{"formula": "tr6-CaSi₂", "xc": "DFT (PBE)", "D(EF) [states/eV per atom]": 0.161}
{"formula": "NiTi", "sg": "P4/nmm, No. 129", "xc": "vdW-DF2", "D(EF) [states/eV per atom]": 1.061, "average Fermi velocity [10⁵ m/s]": 2.172}
{"formula": "ReMoTe₄", "sg": "P6̄m2, No. 187", "case": "at 3 GPa", "xc": "r2SCAN meta-GGA", "remark": "doubtful: the k-mesh, or the interpolation on it, may be too coarse", "D(EF) [states/eV per atom]": 0.317}
{"formula": "PdLaMg₆", "sg": "Amm2, No. 38", "case": "at 1.5 GPa", "xc": "r2SCAN meta-GGA", "remark": "doubtful", "D(EF) [states/eV per atom]": 0.612}
{"formula": "Al₄Ni₃Pt", "sg": "P4/mmm, No. 123", "xc": "revPBE", "D(EF) [states/eV per atom]": 0.419}
{"formula": "Ni₃PdGe₄", "sg": "Pm, No. 6", "case": "at 5 GPa", "xc": "DFT-LDA", "D(EF) [states/eV per atom]": 0.260}
{"formula": "Cd₃MnO₄", "sg": "Pm3̄m, No. 221", "xc": "DFT-LDA", "remark": "not the ground state", "D(EF) [states/eV per atom]": 0.120, "spin polarization P close to the Fermi level [%]": 84.20, "maximum site-projected spin moment [Bohr magnetons]": 4.311}
{"formula": "In2SbBi", "sg": "P4mm", "case": "at 3 GPa", "xc": "optB86b-vdW", "remark": "doubtful", "D(EF) [states/eV per atom]": 0.326, "average Fermi velocity [10⁵ m/s]": 6.998}
{"formula": "Al₂Ti", "sg": "I4/mmm, No. 139", "xc": "r²SCAN+D3(BJ)", "D(EF) [states/eV per atom]": 0.456, "average Fermi velocity [10⁵ m/s]": 5.971}
{"formula": "MoP", "sg": "P6₃/mmc, No. 194", "case": "+3% uniaxial strain along [1-100], other dimensions held", "xc": "r2SCAN meta-GGA", "remark": "doubtful", "D(EF) [states/eV per atom]": 0.464}
{"formula": "MoSeTe", "sg": "P3m1", "case": "at 2 GPa", "xc": "r²SCAN+rVV10", "D(EF) [states/eV per atom]": 0.268, "average Fermi velocity [10⁵ m/s]": 3.335}
{"formula": "rock-salt ZrN", "sg": "Fm3̄m, No. 225", "xc": "DFT (PBE)", "D(EF) [states/eV per atom]": 0.340, "average Fermi velocity [10⁵ m/s]": 10.11}
{"formula": "Al3Sn", "sg": "I4/mmm", "xc": "DFT (PBEsol)", "D(EF) [states/eV per atom]": 0.413, "average Fermi velocity [10⁵ m/s]": 12.96}
{"formula": "ReHfS₂Se₂", "sg": "P3m1, No. 156", "case": "on the lattice of MoReS2Se2", "xc": "DFT-LDA", "D(EF) [states/eV per atom]": 0.841}
{"formula": "VN", "sg": "Fm3̄m, No. 225", "case": "at 9 GPa", "xc": "DFT (PBE)", "D(EF) [states/eV per atom]": 0.822, "average Fermi velocity [10⁵ m/s]": 4.633}
{"formula": "Mg2BiNbN4", "sg": "I-4m2", "xc": "DFT (PBEsol)", "D(EF) [states/eV per atom]": 0.147}
{"formula": "Fe2CoNi", "sg": "P4/mmm", "case": "on the lattice of Fe2CoPd", "xc": "DFT (PBE)", "D(EF) [states/eV per atom]": 1.092, "average Fermi velocity [10⁵ m/s]": 3.227, "spin polarization P close to the Fermi level [%]": -69.62, "maximum site-projected spin moment [Bohr magnetons]": 2.738}
{"formula": "VGeSi", "sg": "I4mm, No. 107", "xc": "DFT (PBE)", "D(EF) [states/eV per atom]": 0.430, "average Fermi velocity [10⁵ m/s]": 4.913}
{"formula": "HfSeTe", "sg": "P3m1, No. 156", "case": "at 2 GPa", "xc": "LAK", "D(EF) [states/eV per atom]": 0.167, "average Fermi velocity [10⁵ m/s]": 3.850}
{"formula": "simple cubic Bi", "xc": "PBE+D3(BJ)", "D(EF) [states/eV per atom]": 0.562, "average Fermi velocity [10⁵ m/s]": 16.98, "polycrystalline shear modulus in the Voigt-Reuss-Hill approximation [GPa]": 18.33, "Hill-averaged Young's modulus [GPa]": 49.25, "elastic constant C11 [GPa]": 139.9, "elastic constant C12 [GPa]": 8.60, "experiment": "Bi (R-3m): shear modulus 12 GPa (cast); Bi (rhombohedral, R-3m): Young's modulus 32 GPa"}
{"formula": "VMoSi₂", "sg": "Cmmm, No. 65", "case": "on the lattice of TiVSi2", "xc": "DFT (PBE)", "D(EF) [states/eV per atom]": 0.830, "average Fermi velocity [10⁵ m/s]": 4.653}
{"formula": "NbTa₂C₃", "sg": "P6̄2m, No. 189", "case": "at 4 GPa", "xc": "AM05", "D(EF) [states/eV per atom]": 0.658}
{"formula": "Sn₂PI", "sg": "Pmc2₁, No. 26", "case": "-2.25% biaxial strain in the (100) plane, other dimensions held", "xc": "r²SCAN+rVV10", "D(EF) [states/eV per atom]": 0.214}
{"formula": "PdCoFe₂", "sg": "P4/mmm, No. 123", "xc": "r2SCAN meta-GGA", "D(EF) [states/eV per atom]": 0.358, "average Fermi velocity [10⁵ m/s]": 5.814, "spin polarization P close to the Fermi level [%]": -29.35, "maximum site-projected spin moment [Bohr magnetons]": 3.112}